Calculated properties

crystal & space group & system & functional & remark & result \\
\hline
cubic Y2O3 & Ia-3 & Ge on Y's site, on the Y site with 6 O neighbours at a mean 2.28 Å, net spin 0 μB at charge +1 and 1 μB at charge 0 & DFT (r2SCAN) & one charge is never the lowest (negative U); the host also self-traps holes; such energies were too low in their lab check & vertical emission energy for radiative hole capture at charge state 0 1.15 eV \\
gas-phase ligand exchange between Hf(CH$_{3}$O)$_{2}$(CH$_{3}$)$_{2}$ and Al(CH$_{3}$)$_{3}$ to form Hf(CH$_{3}$O)(CH$_{3}$)$_{3}$ and Al(CH$_{3}$O)(CH$_{3}$)$_{2}$ & - & - & PW6B95-D3(BJ)//ωB97X-D3(BJ) & not checked against measurements & 298 K reaction enthalpy 49.7 kJ mol⁻¹ \\
alpha-GaN & - & Al replacing Ga complexed with Zn replacing Ga, total spin moment of 1 μB in the 0 charge state and 0 μB in the -1 charge state & HISS & such values missed their lab check & vertical emission energy for recombination of a conduction band electron with the defect in charge state 0 2.41 eV; vertical valence-band-to-defect transition energy, initial charge 0 1.65 eV \\
F on O's site in amorphous InGaZnO4 of low density (5.53 g/cm³) & - & at an O site originally bonded to Ga at 1.90 Å, In at 2.25 Å, In at 2.25 Å, In at 2.32 Å & DFT (r2SCAN) & a learned potential made the glass; not checked against measurements; one site in one model & Fermi level, counted upwards from the conduction band minimum, at which the ion takes two electrons and parts into a neutral O vacancy and a distant ion (charge +1) -0.05 eV \\
HF-induced splitting of GeH$_{2}$F-SiH$_{3}$ (SiGe model cluster) at its Ge–Si bond under aqueous conditions & - & 1 M etchant, +3 explicit H2O, direct reaction, no adduct formed & r2SCAN-D4/SMD//B3LYP-D4 & this method missed its lab check; ωB97M-V's barriers for Ge and SiGe are far above those from measured etch rates & ΔG‡(25 °C, largest rise from reactants or any earlier minimum) 151.6 kJ mol⁻¹; lg(k/s⁻¹) per bond from Eyring theory at 25 °C and c(etchant) = 1 mol/L -13.8 \\
interstitial H in amorphous In-Sn-Zn-O with an In:Sn:Zn atomic ratio of 4:1:1 & - & mean of the values at the individual sites & HISS & a learned potential made the glass; not checked against measurements; some of its traps are shallow in r2SCAN, and may ionise in a larger cell & E$_{c}$ − ε(1+/1-) -0.76 eV; E$_{CBM}$ − ε(+1/-1), with any energy-lowering hop made in each charge state -0.77 eV \\
F-covered amorphous Al$_{2}$O$_{3}$ (7.2 F atoms/nm²) & - & ligand transfer F* + Zn(CH3)2 → CH3* + ZnF(CH3), which hands CH3 to a top Al atom (originally bonded to 2 O and 2 F), 1.11 nm^2 surface supercell & transition-state theory on HSE06-D3(BJ)//r2SCAN+rVV10 & r2SCAN+rVV10 missed its lab check on barriers; one patch of a glass that a learned potential made; the products lie above the transition state; the surface is metastable, as it has a lower form & base-10 logarithm of the forward rate per unoccupied site in s⁻¹, from the gas at 1 Torr, 150 °C 1.7; base-10 logarithm of the forward rate per unoccupied site in s⁻¹, from the gas at 1 Torr, 250 °C 1.6; base-10 logarithm of the forward rate per unoccupied site in s⁻¹, from the gas at 1 Torr, 350 °C 1.6; log10 of the unimolecular rate constant in s⁻¹ at 150 °C, adsorbed state to transition state 6.0; log10 of the unimolecular rate constant in s⁻¹ at 250 °C, adsorbed state to transition state 7.2; log10 of the unimolecular rate constant in s⁻¹ at 350 °C, adsorbed state to transition state 8.0 \\
aqueous Al-O scission with HF as the etching species (AlCl2(H2O)-OAl(OH)2(H2O) cluster for Al2O3) & - & 3 extra explicit H2O, [etchant] = 1 M, incoming ligand coordinates to the metal first & ωB97M-V/SMD//B3LYP-D4 & this method missed its lab check; includes the metal's uptake of water; the metal may hold too few waters; forms with a further bridge, which can be much lower, were left out & ΔG$_{RC}$ relative to isolated reactants (T = 25 °C) -41.1 kJ mol⁻¹; G(TS1) − G(separated reactants) for Al–F formation at 25 °C -3.2 kJ mol⁻¹; free energy at 25 °C of the intermediate with the bond unbroken and a new non-aqua ligand on the metal centre, relative to the isolated reactants -58.5 kJ mol⁻¹; Gibbs free energy of TS2 (Al–O bond cleavage) relative to the separated reactants at 25 °C -22.4 kJ mol⁻¹; ΔG$_{PC}$ relative to isolated reactants (T = 25 °C) -47.4 kJ mol⁻¹ \\
GaAs(110) fully covered with Ga–OH and As–H groups (one adsorbate per top-layer Ga or As) & - & band of the torsion of OH bonded to Ga (the highest in wavenumber of 3 such; one mode per cell) at the reacting site after the step O-H* + MoO2Cl2 → O-MoO2Cl* + HCl, supercell cross-section 1.4 nm² & r2SCAN+rVV10 & not checked against measurements; the product may have lower forms & infrared intensity per cell for polarization perpendicular to the surface 14 km/mol \\
Zn$_{2}$SnO$_{4}$ (P$_{4122}$) with Sb replacing 6.25% of the Zn atoms, i.e. 1.5×10²¹ Sb atoms per cm³ & - & periodic neutral impurity centers of point group 2, first coordination shell of 4 O, pristine r2SCAN lattice vectors, non-SOC calculation & HSE06 on r2SCAN geometries & not checked against measurements & computed mean energy of the in-gap impurity band above the valence band maximum 1.44 eV; computed lowest energy of the dopant-induced band in the gap, referenced to the top of the valence band 1.11 eV; computed upper limit of the impurity-induced band of gap states above the valence band maximum (VBM) 1.50 eV; in-gap impurity band filling 100 %; fraction of the in-gap impurity band localized on Sb 30 %; projection of the in-gap impurity band onto the atoms adjacent to Sb 48 % \\
pristine AlN(10$\bar{1}$0) & - & surface Al atom (bonded to 3 N; 2.8 Å below the adsorbate-free surface's top heavy atom) beside intact adsorbed BF3, surface concentration Γ = 1.08 nm⁻² & PBEsol ΔSCF on r2SCAN+rVV10 geometries & its lab check passed, but had no case like this; its calibration, in a metal, may not carry over; at best metastable, as a reacted form is lower; a bond of the surface opens & Al 2p3/2 binding energy (referenced to the vacuum level of the adsorbate-free surface, calibrated to one measured line) 78.49 eV \\
amorphous indium gallium zinc oxide with an atomic ratio of In:Ga:Zn = 1:1:2 & - & O atom (bonded to 1 Ga and 3 Zn at 1.87 to 2.02 Å), pristine, quenched model 8 & LAK on r2SCAN geometries & such values missed their lab check; a learned potential made the glass & ¹⁷O NMR quadrupolar coupling parameter C_Q -1.69 MHz \\
amorphous In-Ga-Zn oxide (In:Ga:Zn = 1:4:1) & - & Ga atom (bonded to 4 O; 3.75 Å from the defect) at an O vacancy holding two H (charge +2; as one H on metal and a hydroxyl; the missing O was bonded to 1 In, 1 Ga and 1 Zn; nearest metals Ga at 2.0 Å, In at 2.2 Å, Zn at 2.2 Å, Ga at 3.2 Å and Ga at 3.8 Å) & LAK on r2SCAN geometries & such values missed their lab check; a learned potential made the glass & ⁷¹Ga QCC (C_Q) -11.6 MHz \\
a free-standing (111) film of 5 cation layers cut from rhombohedral (R3) HfO2 & - & indexed on a 5.1 × 5.1 × 5.1 Å cell, with 2 × (O replaced by NH) on each face per 44 Å² cell, faces named by its polarization as cut & r2SCAN+rVV10 & not checked against measurements; the film left that phase as it relaxed, and what it became depends on the search & mean bond length ⟨d⟩ between NH and its 3 cation neighbours on the face with positive bound charge 2.31 Å; mean Bader charge of μ_3-NH on the face at the positive end of the polarization -1.24 e; average bond length d$_{avg}$ of O coordinated to 3 metal atoms at the surface with positive polarization charge 2.18 Å; average net atomic charge (Bader) of oxygen with 3 cation neighbors at the polarization's positive face -1.35 e; average bond length d$_{avg}$ of O coordinated to 4 metal atoms at the surface with positive polarization charge 2.19 Å; average net atomic charge (Bader) of oxygen with 4 cation neighbors at the polarization's positive face -1.34 e \\
the reaction SiH3Cl* → SiH3* + Cl* on Si-terminated tetragonal MoSi2(112) precovered with 2.4 (CH3)3CN per nm² & - & 1.65 nm² cell & harmonic transition-state theory on r2SCAN+rVV10//rev-vdW-DF2 & the same calculation in rev-vdW-DF2 missed its lab check on clean surfaces' barriers; the barrier may be too low, as DFT didn't follow the whole path & log10(k$_{f}$/s⁻¹) at 200 °C -0.7; log10(k$_{f}$/s⁻¹) at 300 °C 1.6; log10(k$_{f}$/s⁻¹) at 400 °C 3.3; log10 of the reverse reaction rate per site in s⁻¹ at unit coverages and 300 °C -5.1; log10 of the unblocked reaction probability per gas-surface encounter at 300 °C (no blocking by the layer) -10.8 \\
HfZrO4 & Pc & Al on Hf's site next to N on O's site, polar orthorhombic phase, Hf and Zr in alternate (001) planes, charge +1, spin 1/2, on the O site with 2 Hf and 1 Zr at a mean 2.11 Å, about C1 symmetry, nucleus: Al with 4 O at 1.81 to 2.00 Å and 1 N at 1.93 Å, part of the defect, 1.93 Å from the atom with the most spin & r2SCAN on HSE06 geometries & the isotropic part lacks core polarization & ²⁷Al Fermi contact coupling A$_{iso}$ -35.6 MHz; ²⁷Al anisotropic hyperfine constant b (A∥ = a + 2b) 0.65 MHz \\
the reaction CH2C(O)CHCCCH* → CH2C(O)CHCC* + CH* on Rh(100) & - & - & rev-vdW-DF2 & this method missed its lab check & forward activation barrier from the adsorbed reactant 0.79 eV \\
gaseous SI2 & - & name: sulfur diiodide & G0W0@ωB97X-D3(BJ)//ωB97X-D3(BJ) & not checked against measurements & ionization energy of occupied level 8, counted from the highest, degenerate levels grouped 21.9 eV; ionization energy of occupied level 9, counted from the highest, degenerate levels grouped 24.4 eV \\
α-quartz GeO2 & P3121 & Hf on Ge's site next to a vacancy of Ge, charge 0, atom: O with 1 Ge at 1.72 Å and 1 Hf at 2.01 Å, 2.0 Å from the defect & r2SCAN ΔSCF & such values missed their lab check & O 1s core-electron binding energy shift (ΔCEBE) relative to the pristine lattice -1.18 eV; initial-state term of ΔE$_{B}$(O 1s) (defective minus perfect crystal) -1.01 eV; screening contribution to the O 1s binding-energy shift with respect to the pristine crystal -0.17 eV \\
near-interface oxygen vacancy in a-La$_{2}$O$_{3}$/a-SiO$_{2}$ & - & 1.2 Å into the amorphous SiO2 from interface 1, total charge 0, reaction: Si-Si + HF → Si-F + H-Si & DFT (r2SCAN) & one path at one site in one model; may include a change elsewhere in the stack; the products have a lower arrangement; not checked against measurements & reverse barrier 2.71 eV; ΔE$_{rxn}$ -1.19 eV \\
amorphous Ga-Zn-O with Ga:Zn = 1:5 & - & Zn atom (bonded to 4 O; 3.75 Å from the defect) at interstitial H (charge +1; as a hydroxyl; nearest metals Zn at 2.3 Å, Zn at 2.3 Å, Zn at 2.4 Å, Zn at 2.6 Å and Zn at 2.9 Å) & DFT (r2SCAN) & such values missed their lab check; a learned potential made the glass & ⁶⁷Zn quadrupolar coupling constant C_Q -25.9 MHz; asymmetry η$_{Q}$ of the quadrupole coupling tensor 0.82 \\
H_i at the Si$_{3}$N$_{4}$/GaN interface for both polarities of GaN & - & 1.0 Å into amorphous Si$_{3}$N$_{4}$ from interface 1, Ga face (0001) of GaN against Si$_{3}$N$_{4}$, bonded to 1 N at charge +1 and to 1 Si at charge -1 & hybrid DFT (HSE06) & one site in one model; the defect moves or rebonds away from this site & total spin magnetization in charge state -1 0.00 μB; shortest bond distance from the H atom, to a neighbouring Si, charge state -1 1.483 Å; IAO partial charge on H (charge state -1) -0.18 e \\
α-cristobalite SiO2(101) with 4.9 single silanols per nm² & - & band of the bend of OH bonded to Hf and Si (one mode per cell) at the reacting site after the step Hf-O-H* + TiCl4 → Hf-O-TiCl3* + HCl (earlier: HfCl4 binds at O-H and loses Cl as HCl, then H2O replaces the grafted group's Cl with OH, releasing HCl (three times)), 1.6 nm² cell & rev-vdW-DF2 & not checked against measurements; the product may have lower forms & infrared intensity per cell for polarization perpendicular to the surface 110 km/mol \\
polar orthorhombic (Pca21) ZrO$_{2}$ with Ca on 6.25% of the cation sites and Ta on 12.5% of the cation sites & - & σ = 0, single SQS configuration, Zr$_{26}$Ta$_{4}$Ca$_{2}$O$_{64}$ & hybrid DFT (HSE06) & - & average low-frequency dielectric constant at constant strain 27.2; static dielectric tensor component ε$_{11}$ at fixed strain, with 1 along the long axis a 21.7; static dielectric constant along b at fixed strain 31.1; clamped static relative permittivity along the polar axis c 28.6 \\